First-principles data

Al4As3Sb [No. 160], at 8 gigapascals | LDA | electron effective mass: 0.32 electron masses
CsNaPdI2Br4 [I-4m2], at 6 GPa | r2SCAN+D3(BJ)-ATM | volume: 27.8 Å³ per atom